With HSE06, we obtain for ordered Ga0.375Al0.625P0.125As0.875 in R3m, rhombohedral (at 4.5 GPa) a calculated minimum direct energy gap of 2.372 eV.